At the DD-PBE0 on HSE06 geometries level, La_Zr-Ti_Zr in m-ZrO2 (charge 0, spin 1/2, about C1 symmetry, nucleus: Zr with 7 O at 2.01 to 2.35 Å, 2.16 Å from the atom with the most spin) (remark: a lower, rearranged state exists; the isotropic part is numerically unsure by about 3 MHz; the isotropic part lacks core polarization) shows an isotropic ⁹¹Zr hyperfine coupling a of 6.85 MHz.